Relaxed structures from a DFT study of these cases:
- an N vacancy with added F near the interface of SiO2 on the polar faces of Al0.25Ga0.75N
- an N vacancy near the interface of SiO2 on the polar faces of Al0.25Ga0.75N

They can include metastable forms and reference structures, such as a clean host or a free molecule. Learned potentials proposed many of the starting structures, and made any amorphous part.

A periodic cell (Al20FGa59H6N74O73Si33, charge +1, net moment 1 μB), relaxed in r2SCAN:
266
Lattice="11.4786 0 0 -0.4415 11.4701 0 0.8757 -0.6175 24.9292" pbc="T T T"
N 2.268 8.844 0.426
N 8.461 7.187 0.488
N 4.586 11.065 0.565
N 9.366 4.163 0.664
N 6.21 4.901 0.723
N 3.263 5.724 0.692
N 0.124 6.452 0.673
N 5.393 7.935 0.662
N 1.84 0.42 0.849
N 7.186 1.908 0.847
N 0.999 3.402 0.82
N 10.72 9.566 0.817
N 7.745 10.325 0.819
N 10.338 1.143 0.91
N 4.096 2.705 0.939
Ga 7.995 5.412 1.229
Ga 1.885 7.034 1.229
Ga 10.259 7.716 1.204
Ga 4.061 9.3 1.181
Al 1.016 10.07 1.246
Ga 6.755 0.088 1.315
Ga 3.707 0.854 1.274
Ga 11.119 4.705 1.302
Al 4.985 6.178 1.347
Ga 7.183 8.518 1.282
Al 0.557 1.666 1.428
Ga 8.974 2.399 1.373
Ga 2.748 3.986 1.394
Al 9.45 10.86 1.395
Ga 5.875 3.178 1.47
N 7.992 5.454 3.222
N 1.935 7.015 3.228
N 10.236 7.725 3.188
N 7.118 8.489 3.233
N 4.068 9.23 3.202
N 1.061 9.988 3.171
N 6.731 0.096 3.28
N 3.686 0.861 3.266
N 0.587 1.657 3.297
N 8.929 2.415 3.323
N 2.767 4.006 3.333
N 11.132 4.696 3.256
N 4.966 6.221 3.255
N 9.405 10.801 3.276
N 5.867 3.214 3.388
Ga 1.903 0.333 3.832
Ga 0.127 6.486 3.835
Al 5.385 7.988 3.83
Al 2.338 8.761 3.84
Ga 10.74 9.506 3.819
Ga 10.281 1.134 3.881
Ga 7.165 1.886 3.931
Ga 4.079 2.668 3.906
Ga 0.995 3.449 3.916
Ga 9.354 4.22 3.887
Al 6.277 4.981 3.895
Al 3.222 5.752 3.88
Ga 8.474 7.226 3.854
Ga 7.622 10.277 3.866
Ga 4.531 11.024 3.877
N 1.882 0.344 5.791
N 10.266 1.124 5.822
N 9.401 4.228 5.84
N 6.276 4.972 5.801
N 3.189 5.754 5.796
N 0.144 6.455 5.819
N 8.473 7.247 5.813
N 5.371 8.02 5.751
N 2.353 8.735 5.777
N 10.726 9.515 5.776
N 7.575 10.31 5.832
N 7.14 1.853 5.88
N 4.066 2.665 5.857
N 0.959 3.459 5.856
N 4.549 11.009 5.883
Al 6.738 0.097 6.413
Ga 3.635 0.87 6.402
Ga 0.56 1.641 6.416
Ga 8.936 2.417 6.406
Al 11.14 4.706 6.42
Al 1.881 6.979 6.389
Ga 10.255 7.737 6.403
Al 4.087 9.232 6.384
Ga 1.006 10.029 6.404
Ga 9.381 10.791 6.382
Ga 5.84 3.194 6.476
Ga 2.741 3.963 6.454
Ga 8.033 5.466 6.482
Ga 4.963 6.242 6.48
Ga 7.133 8.507 6.453
N 6.718 0.113 8.345
N 8.924 2.407 8.33
N 11.14 4.678 8.312
N 1.889 6.957 8.301
N 4.122 9.214 8.33
N 9.368 10.784 8.322
N 3.617 0.888 8.395
N 0.588 1.599 8.361
N 2.78 3.905 8.414
N 7.981 5.443 8.44
N 10.217 7.757 8.351
N 7.085 8.484 8.429
N 1.007 10.086 8.385
N 5.798 3.224 8.453
N 5.008 6.243 8.488
Ga 4.499 11.039 8.691
Ga 10.248 1.116 8.903
Ga 0.072 6.473 8.91
Ga 2.32 8.748 8.886
Al 1.884 0.384 8.963
Ga 7.166 1.927 8.967
Al 4.068 2.649 9.004
Ga 0.981 3.403 9.011
Ga 9.372 4.184 8.988
Ga 3.225 5.686 9.04
Ga 10.68 9.527 8.968
Ga 7.61 10.276 8.958
Al 6.276 4.956 9.125
Ga 8.464 7.231 9.068
Al 5.386 7.996 9.124
N 10.21 1.131 10.806
N 11.576 6.51 10.83
N 2.287 8.709 10.844
N 1.856 0.395 10.861
N 7.238 1.946 10.91
N 4.053 2.617 10.866
N 9.395 4.137 10.908
N 7.638 10.297 10.881
N 0.93 3.314 10.973
N 8.482 7.243 11.009
N 10.697 9.555 10.962
F 4.39 10.767 11.022
N 6.287 4.942 11.091
N 3.154 5.737 11.059
N 5.315 8.059 11.094
Al 1.801 6.963 11.236
Ga 1.01 10.067 11.269
Al 0.443 1.538 11.476
Al 9.005 2.417 11.514
Ga 11.156 4.704 11.508
Ga 9.395 10.845 11.497
Ga 7.011 0.238 11.593
Ga 5.806 3.111 11.602
Ga 2.686 3.898 11.713
Ga 8.137 5.428 11.691
Ga 10.259 7.738 11.714
Ga 7.172 8.527 11.66
Ga 4.956 6.209 11.82
Al 3.892 9.132 11.755
Ga 3.398 1.147 11.872
O 11.617 0.888 13.069
O 5.523 2.178 13.135
H 3.454 0.497 13.239
O 9.243 2.13 13.209
O 11.456 5.208 13.224
H 10.5 7.905 13.216
O 6.276 11.134 13.222
O 3.018 9.214 13.262
O 8.783 5.328 13.379
O 7.558 8.828 13.425
O 5.022 6.261 13.639
O 8.965 11.057 13.651
Si 10.243 1.078 13.915
Si 7.437 10.312 14.013
Si 10.172 5.278 14.203
Si 5.434 2.406 14.725
Si 3.171 9.217 14.9
O 6.501 3.608 14.982
O 3.882 2.736 15.085
O 3.125 5.223 15.14
Si 4.338 6.33 15.108
O 4.285 10.348 15.106
O 10.3 3.992 15.172
O 10.221 6.563 15.219
O 3.636 7.759 15.335
O 10.687 1.456 15.414
O 6.936 10.449 15.535
O 5.883 1.157 15.644
O 1.303 3.199 15.617
Si 2.828 3.755 15.773
O 1.841 9.517 15.787
Si 11.209 2.929 15.954
Si 5.458 11.045 15.952
O 7.983 5.526 16.068
Si 7.338 4.033 16.287
O 5.344 6.242 16.397
Si 9.119 6.669 16.39
O 8.705 8.247 16.571
O 10.917 9.718 16.718
O 8.382 2.906 16.787
Si 0.982 9.424 17.171
O 3.151 3.856 17.334
Si 9.484 9.398 17.428
O 10.853 3.008 17.541
O 6.259 4.113 17.502
O 5.129 10.677 17.471
O 8.564 10.709 17.728
Si 5.811 5.629 17.846
O 9.688 6.244 17.846
O 1.08 7.983 17.953
Si 9.323 2.909 18.122
O 1.504 10.577 18.211
O 7.12 6.245 18.634
Si 3.231 4.643 18.729
O 4.538 5.606 18.827
O 1.94 5.6 18.889
O 9.899 8.889 18.913
Si 5.501 -0.361 19.023
O 9.152 1.553 18.966
Si 8.652 5.759 19.003
Si 8.563 0.059 19.086
O 8.862 4.146 19.078
O 4.533 0.935 19.165
Si 1.481 7.1 19.276
O 6.993 0.123 19.364
Si 1.74 -0.352 19.739
O 3.379 3.454 19.793
O 4.569 9.785 19.845
O 2.118 1.202 19.959
O 2.729 7.852 19.976
Si 3.591 1.889 20.094
Si 10.035 9.82 20.24
O 11.248 10.871 20.16
O 11.74 6.866 20.347
O 9.085 6.447 20.391
O 8.725 10.742 20.374
Si 3.352 9.149 20.714
O 2.212 10.294 20.786
Si 10.355 7.117 21.136
O 10.218 8.71 21.381
O 4.312 1.949 21.536
O 5.758 -0.225 22.075
O 3.662 8.698 22.254
Si 5.225 1.187 22.602
O 10.214 6.479 22.662
O 6.16 8.644 23.135
O 5.335 4.192 23.208
O 1.554 7.317 23.209
O 11.493 4.228 23.273
O 2.734 4.718 23.313
O 6.429 1.947 23.386
O 10.143 1.91 23.372
O 8.77 4.126 23.353
O 7.408 6.263 23.376
O 1.522 0.891 23.477
O 4.677 6.615 23.51
O 8.734 8.336 23.53
Si 2.683 8.394 23.526
Ga 5.99 10.378 23.494
O 8.174 -0.552 23.553
Ga 1.159 5.578 23.639
O 10.313 10.361 23.616
O 4.107 0.658 23.738
Ga 7.007 3.735 23.699
Si 8.967 6.753 23.672
O 1.969 9.87 23.656
Si 10.187 3.459 23.771
Si 4.186 5.085 23.812
Si 6.148 7.239 23.807
Ga 11.254 0.605 23.85
Si 2.687 -0.048 24.013
Si 8.836 9.863 23.972
H 1.901 2.774 24.723
H 11.541 9.038 24.724
H 8.021 1.265 24.75
H 5.072 2.136 24.856

A periodic cell (Al20FGa59H6N74O73Si33, charge +2), relaxed in r2SCAN:
266
Lattice="11.4786 0 0 -0.4415 11.4701 0 0.8757 -0.6175 24.9292" pbc="T T T"
N 2.254 8.829 0.431
N 8.447 7.174 0.484
N 4.571 11.049 0.564
N 9.351 4.15 0.662
N 6.196 4.887 0.727
N 3.25 5.709 0.69
N 0.111 6.438 0.671
N 5.379 7.919 0.66
N 7.17 1.893 0.849
N 0.984 3.387 0.824
N 10.703 9.549 0.818
N 7.726 10.308 0.816
N 1.823 0.404 0.855
N 10.322 1.131 0.914
N 4.079 2.691 0.946
Ga 7.981 5.399 1.224
Ga 1.872 7.018 1.225
Ga 10.243 7.7 1.197
Ga 4.048 9.284 1.178
Al 0.998 10.054 1.244
Ga 6.739 0.072 1.313
Ga 3.691 0.838 1.269
Ga 11.103 4.691 1.298
Al 4.97 6.163 1.346
Ga 7.167 8.503 1.277
Al 0.541 1.652 1.431
Ga 8.957 2.386 1.369
Ga 2.732 3.972 1.393
Al 9.432 10.846 1.387
Ga 5.86 3.163 1.47
N 7.973 5.436 3.221
N 1.917 6.995 3.229
N 10.216 7.706 3.185
N 7.1 8.471 3.232
N 4.05 9.212 3.202
N 1.041 9.97 3.174
N 6.712 0.078 3.281
N 3.668 0.844 3.269
N 0.568 1.64 3.304
N 8.908 2.399 3.322
N 2.749 3.989 3.337
N 11.112 4.678 3.257
N 4.948 6.204 3.258
N 9.383 10.783 3.271
N 5.848 3.196 3.392
Ga 1.886 0.315 3.826
Ga 0.107 6.469 3.826
Ga 8.454 7.207 3.847
Al 5.367 7.97 3.825
Al 2.321 8.741 3.831
Ga 10.717 9.487 3.807
Ga 10.256 1.115 3.869
Ga 7.146 1.867 3.928
Ga 4.061 2.65 3.902
Ga 0.976 3.434 3.91
Ga 9.332 4.202 3.881
Al 6.26 4.962 3.89
Al 3.204 5.733 3.878
Ga 7.601 10.259 3.86
Ga 4.513 11.006 3.872
N 1.862 0.322 5.796
N 10.236 1.103 5.815
N 9.376 4.205 5.841
N 6.257 4.95 5.801
N 3.169 5.731 5.803
N 0.121 6.435 5.818
N 8.449 7.224 5.811
N 5.351 8.001 5.751
N 2.335 8.712 5.772
N 10.697 9.493 5.767
N 7.551 10.29 5.833
N 7.118 1.831 5.881
N 4.046 2.645 5.862
N 0.937 3.441 5.858
N 4.528 10.99 5.886
Al 6.714 0.077 6.413
Ga 3.619 0.849 6.398
Ga 0.527 1.618 6.386
Ga 8.909 2.396 6.403
Ga 2.721 3.938 6.447
Al 11.112 4.688 6.406
Al 1.857 6.959 6.374
Ga 10.228 7.716 6.39
Ga 7.112 8.486 6.444
Al 4.067 9.213 6.379
Ga 0.98 9.996 6.375
Ga 9.356 10.77 6.37
Ga 5.822 3.172 6.471
Ga 8.012 5.445 6.478
Ga 4.95 6.223 6.466
N 0.546 1.573 8.339
N 8.897 2.384 8.337
N 11.106 4.656 8.307
N 1.861 6.938 8.296
N 10.189 7.732 8.345
N 4.099 9.191 8.334
N 9.343 10.762 8.318
N 6.693 0.092 8.354
N 3.589 0.865 8.406
N 2.749 3.883 8.435
N 7.959 5.421 8.444
N 7.062 8.461 8.426
N 0.975 10.043 8.358
N 5.784 3.2 8.45
N 4.994 6.221 8.489
Ga 4.474 11.019 8.71
Al 1.839 0.341 8.876
Ga 10.213 1.09 8.899
Ga 11.52 6.452 8.896
Ga 2.298 8.727 8.871
Ga 10.651 9.5 8.949
Ga 7.587 10.249 8.944
Ga 7.141 1.906 8.972
Al 4.067 2.62 9.025
Ga 0.926 3.368 8.953
Ga 9.341 4.161 8.989
Ga 3.209 5.692 8.983
Al 6.259 4.927 9.131
Ga 8.438 7.21 9.064
Al 5.369 7.977 9.118
N 1.75 0.317 10.782
N 10.197 1.116 10.812
N 11.546 6.486 10.817
N 2.277 8.675 10.849
N 7.199 1.917 10.937
N 4.05 2.679 10.881
N 9.386 4.107 10.916
N 7.621 10.267 10.875
N 0.919 3.291 10.975
N 8.461 7.227 11.012
N 10.667 9.534 10.953
F 4.466 10.724 10.982
H 2.666 0.649 11.099
N 6.297 4.919 11.111
N 3.132 5.731 11.066
N 5.296 8.03 11.098
Ga 2.704 3.869 11.241
Al 1.765 6.937 11.232
Ga 0.979 9.993 11.27
Ga 6.945 0.175 11.539
Al 0.43 1.516 11.487
Al 8.978 2.389 11.526
Ga 11.134 4.693 11.514
Ga 9.37 10.829 11.49
Ga 5.763 3.077 11.585
Ga 8.139 5.411 11.699
Ga 10.231 7.719 11.706
Ga 7.155 8.507 11.663
Al 3.89 9.143 11.727
Ga 4.967 6.189 11.812
O 11.614 0.87 13.076
O 6.718 -0.25 13.232
O 9.252 2.14 13.223
O 5.396 2.194 13.237
O 11.541 5.199 13.216
H 10.51 7.898 13.203
O 3.03 9.374 13.234
Ga 3.501 1.335 13.311
O 8.877 5.376 13.361
O 7.494 8.865 13.428
O 5.021 6.18 13.635
O 8.953 11.064 13.674
Si 10.243 1.079 13.926
Si 7.41 10.352 14.015
Si 10.256 5.311 14.199
Si 5.538 2.507 14.833
O 6.636 3.668 14.934
Si 3.198 9.324 14.871
O 3.937 2.838 15.12
Si 4.369 6.392 15.103
O 4.232 10.544 15.101
O 10.357 4.022 15.168
O 3.118 5.314 15.203
O 10.317 6.593 15.218
O 3.771 7.879 15.226
O 10.721 1.479 15.414
O 6.901 10.485 15.539
O 1.353 3.22 15.615
O 5.931 1.249 15.744
Si 2.835 3.848 15.838
O 1.88 9.527 15.791
Si 5.897 -0.358 15.992
Si 11.244 2.947 15.956
O 8.051 5.603 16.038
Si 7.439 4.114 16.274
O 5.362 6.308 16.397
Si 9.203 6.728 16.378
O 8.778 8.299 16.542
O 10.973 9.771 16.727
O 8.45 2.968 16.78
Si 1.028 9.45 17.186
O 3.182 3.884 17.381
O 6.297 4.166 17.43
Si 9.535 9.448 17.424
O 10.907 3.032 17.544
O 5.103 10.698 17.487
O 8.607 10.754 17.71
Si 5.851 5.674 17.832
O 9.741 6.287 17.839
O 1.113 8.003 17.956
Si 9.375 2.947 18.131
O 1.567 10.597 18.22
O 7.167 6.277 18.603
Si 3.277 4.681 18.78
O 4.595 5.63 18.831
O 1.989 5.638 18.919
O 9.928 8.923 18.907
Si 5.522 -0.34 19.05
O 9.176 1.591 18.959
Si 8.699 5.805 18.994
Si 8.599 0.09 19.078
O 8.911 4.192 19.07
O 4.571 0.969 19.198
O 7.026 0.139 19.338
Si 1.504 7.135 19.296
Si 1.778 -0.318 19.744
O 3.431 3.49 19.832
O 2.138 1.244 19.938
O 4.599 9.802 19.865
O 2.741 7.901 19.994
Si 3.612 1.916 20.121
Si 10.067 9.847 20.242
O 11.286 10.89 20.151
O 11.755 6.889 20.35
O 9.105 6.494 20.383
O 8.761 10.777 20.365
Si 3.375 9.187 20.741
O 2.256 10.354 20.806
Si 10.374 7.143 21.148
O 10.244 8.739 21.384
O 4.294 1.952 21.577
O 5.76 -0.221 22.072
O 3.667 8.72 22.278
Si 5.216 1.176 22.624
O 10.217 6.484 22.66
O 6.157 8.631 23.132
O 5.332 4.192 23.2
O 1.561 7.297 23.197
O 11.48 4.219 23.271
O 2.725 4.697 23.31
O 6.415 1.939 23.413
O 10.131 1.9 23.369
O 8.761 4.121 23.352
O 7.399 6.253 23.372
O 1.512 0.879 23.479
O 4.661 6.607 23.509
O 8.729 8.326 23.519
Si 2.675 8.383 23.534
Ga 5.979 10.364 23.491
O 8.162 -0.562 23.551
Ga 1.154 5.562 23.636
O 10.301 10.353 23.627
Ga 6.998 3.729 23.703
Si 8.958 6.744 23.666
O 1.941 9.85 23.668
O 4.101 0.621 23.75
Si 10.176 3.449 23.768
Si 4.176 5.073 23.808
Si 6.136 7.225 23.803
Ga 11.243 0.598 23.853
Si 2.67 -0.067 24.018
Si 8.822 9.851 23.97
H 1.887 2.756 24.727
H 11.527 9.024 24.725
H 8.001 1.251 24.752
H 5.061 2.126 24.863

A periodic cell (Al20FGa59H6N74O73Si33, charge +2), relaxed in r2SCAN:
266
Lattice="11.4786 0 0 -0.4415 11.4701 0 0.8757 -0.6175 24.9292" pbc="T T T"
N 2.292 8.88 0.425
N 8.486 7.229 0.507
N 4.615 11.108 0.562
N 9.394 4.206 0.673
N 6.234 4.945 0.728
N 3.286 5.765 0.709
N 0.149 6.49 0.689
N 5.421 7.978 0.67
N 1.879 0.461 0.845
N 7.215 1.954 0.845
N 1.029 3.444 0.831
N 10.755 9.609 0.823
N 7.779 10.364 0.822
N 10.371 1.178 0.915
N 4.126 2.748 0.936
Ga 8.021 5.452 1.232
Ga 1.911 7.077 1.235
Ga 10.289 7.759 1.208
Ga 4.088 9.343 1.175
Ga 6.787 0.131 1.304
Ga 3.742 0.899 1.274
Ga 11.147 4.745 1.311
Ga 7.208 8.562 1.29
Al 1.052 10.113 1.251
Al 0.592 1.707 1.426
Ga 9.006 2.439 1.367
Ga 2.778 4.027 1.404
Al 5.011 6.223 1.353
Al 9.483 10.899 1.399
Ga 5.902 3.224 1.471
N 8.024 5.505 3.23
N 1.967 7.069 3.243
N 10.269 7.774 3.197
N 7.147 8.538 3.244
N 4.099 9.283 3.199
N 1.097 10.039 3.181
N 6.767 0.148 3.273
N 3.719 0.917 3.27
N 0.626 1.708 3.303
N 8.966 2.468 3.322
N 2.8 4.059 3.349
N 11.167 4.747 3.269
N 4.995 6.277 3.267
N 9.44 10.846 3.282
N 5.897 3.269 3.395
Ga 1.943 0.383 3.836
Ga 0.161 6.539 3.84
Al 5.41 8.046 3.838
Al 2.379 8.816 3.848
Ga 10.777 9.552 3.82
Ga 10.315 1.183 3.866
Ga 7.201 1.938 3.917
Ga 4.111 2.72 3.911
Ga 1.027 3.502 3.919
Ga 9.387 4.274 3.886
Al 6.309 5.04 3.893
Al 3.254 5.808 3.887
Ga 8.507 7.278 3.857
Ga 7.652 10.327 3.861
Ga 4.566 11.075 3.867
N 1.927 0.397 5.808
N 10.306 1.18 5.811
N 9.442 4.293 5.849
N 6.31 5.047 5.806
N 3.222 5.817 5.816
N 0.186 6.517 5.833
N 8.51 7.304 5.824
N 5.393 8.091 5.77
N 2.403 8.8 5.795
N 10.764 9.562 5.782
N 7.609 10.363 5.83
N 7.182 1.919 5.869
N 4.1 2.728 5.88
N 0.995 3.521 5.875
N 4.589 11.076 5.86
Al 6.765 0.159 6.397
Ga 3.696 0.912 6.405
Ga 0.596 1.694 6.392
Ga 8.981 2.477 6.384
Ga 5.888 3.263 6.443
Al 11.178 4.777 6.429
Al 1.917 7.052 6.399
Ga 10.292 7.787 6.414
Ga 7.161 8.559 6.445
Al 4.13 9.329 6.426
Ga 1.045 10.074 6.399
Ga 9.418 10.845 6.355
Ga 2.775 4.031 6.452
Ga 8.07 5.527 6.483
Ga 4.997 6.316 6.483
N 6.789 0.198 8.298
N 8.991 2.48 8.313
N 11.185 4.758 8.338
N 1.924 7.043 8.319
N 9.417 10.839 8.299
N 3.656 0.98 8.398
N 0.619 1.66 8.35
N 5.854 3.31 8.431
N 10.256 7.796 8.376
N 7.105 8.526 8.431
N 4.168 9.333 8.382
N 1.038 10.129 8.393
N 2.807 3.999 8.467
N 8.015 5.503 8.454
N 5.034 6.321 8.518
Al 1.909 0.43 8.888
Ga 10.284 1.166 8.883
Ga 7.233 2.011 8.914
Al 4.136 2.748 8.916
Ga 2.379 8.821 8.929
Ga 10.704 9.574 8.95
Ga 7.654 10.323 8.877
Ga 0.985 3.451 8.972
Ga 9.412 4.25 8.986
Ga 3.246 5.813 9.039
Ga 0.133 6.549 8.973
Ga 4.607 11.155 8.955
Al 6.309 5.033 9.124
Ga 8.492 7.29 9.074
Al 5.394 8.083 9.15
N 1.966 0.41 10.821
N 10.295 1.172 10.791
N 7.638 10.324 10.809
N 7.298 1.995 10.871
N 4.128 2.692 10.861
N 9.443 4.172 10.908
N 0.147 6.556 10.91
N 2.287 8.745 10.888
Ga 3.863 0.774 11.048
N 0.988 3.34 11.007
N 8.487 7.291 11.031
N 10.685 9.607 10.954
N 6.312 4.985 11.122
N 3.171 5.783 11.143
Ga 6.766 0.179 11.192
N 5.28 8.109 11.153
Ga 0.999 10.101 11.207
Ga 2.749 3.929 11.284
Ga 9.365 10.907 11.449
Al 0.546 1.536 11.489
Al 9.054 2.43 11.495
Ga 11.178 4.744 11.542
Al 1.816 7.036 11.483
Ga 5.906 3.134 11.552
Ga 7.159 8.585 11.624
Ga 8.18 5.462 11.688
Ga 10.265 7.797 11.735
Ga 5.001 6.24 11.905
Al 3.794 9 11.986
F 3.762 10.725 12.316
O 6.825 0.064 13.043
O 11.677 0.858 13.058
H 6.211 1.177 13.218
O 5.555 2.078 13.168
O 9.343 2.186 13.187
H 10.458 7.957 13.249
O 11.453 5.163 13.282
O 8.767 5.307 13.388
O 2.868 8.442 13.388
O 7.329 9.048 13.375
O 8.95 11.114 13.638
O 5.019 6.193 13.734
Si 10.294 1.089 13.887
Si 7.361 10.539 13.931
Si 10.143 5.23 14.234
Si 5.239 2.417 14.771
O 3.708 2.906 14.801
O 4.134 10.185 14.864
Si 3.107 8.924 14.961
O 6.397 3.489 15.071
O 10.226 3.947 15.21
O 3.006 5.33 15.188
Si 4.368 6.265 15.225
O 10.169 6.501 15.257
O 10.716 1.42 15.4
O 6.737 10.649 15.411
O 5.417 1.08 15.622
O 1.225 3.252 15.645
Si 2.726 3.831 15.74
O 3.869 7.728 15.674
O 1.781 9.286 15.802
Si 5.18 10.957 15.84
Si 11.15 2.896 15.985
O 7.943 5.377 16.094
Si 7.302 3.896 16.353
Si 9.053 6.545 16.421
O 5.359 5.959 16.473
O 8.584 8.106 16.575
O 10.846 9.53 16.664
O 8.361 2.754 16.774
O 3.235 3.77 17.25
Si 0.897 9.274 17.177
O 4.843 10.518 17.335
Si 9.409 9.258 17.385
O 10.808 2.901 17.571
O 6.289 3.918 17.622
O 8.514 10.591 17.629
O 9.639 6.124 17.869
Si 5.8 5.426 17.959
O 1.022 7.869 18
Si 9.275 2.766 18.139
O 1.387 10.483 18.164
Si 3.177 4.498 18.698
O 7.094 6.09 18.717
O 1.888 5.465 18.791
O 9.069 1.4 18.947
O 4.51 5.405 18.913
O 9.817 8.764 18.873
Si 4.91 10.983 18.897
Si 8.46 -0.093 18.989
O 6.874 -0.045 19.132
O 4.439 0.841 19.069
O 8.834 4.005 19.094
Si 8.641 5.62 19.051
Si 1.466 6.952 19.278
O 3.178 3.274 19.714
Si 1.178 10.954 19.721
O 4.435 9.713 19.793
O 2.773 7.626 19.955
O 2.089 0.989 20.053
Si 3.526 1.749 20.069
O 11.099 10.809 20.086
Si 9.925 9.713 20.19
O 8.568 10.574 20.292
O 9.107 6.3 20.427
O 11.753 6.743 20.382
Si 3.273 8.989 20.671
O 2.003 9.988 20.712
Si 10.36 7.029 21.147
O 10.181 8.626 21.334
O 4.354 1.915 21.444
O 5.775 -0.225 22.057
O 3.647 8.637 22.217
Si 5.258 1.204 22.56
O 10.232 6.47 22.699
O 6.167 8.673 23.137
O 5.336 4.191 23.234
O 1.528 7.365 23.244
O 6.468 1.97 23.33
O 11.525 4.244 23.282
O 2.75 4.767 23.325
O 10.164 1.934 23.393
O 8.791 4.146 23.364
O 7.432 6.291 23.39
O 1.55 0.929 23.484
O 4.713 6.632 23.521
Si 2.691 8.419 23.523
O 8.758 8.365 23.536
Ga 6.021 10.411 23.486
O 8.205 -0.523 23.554
O 2.038 9.921 23.632
O 10.344 10.386 23.599
O 4.135 0.725 23.714
Ga 7.026 3.754 23.693
Ga 1.169 5.613 23.651
Si 8.986 6.784 23.695
Ga 11.285 0.63 23.849
Si 10.211 3.487 23.779
Si 4.205 5.114 23.828
Si 6.173 7.271 23.814
Si 2.728 0.001 24.009
Si 8.868 9.893 23.973
H 8.053 1.314 24.747
H 1.932 2.822 24.733
H 11.575 9.076 24.729
H 5.083 2.18 24.85
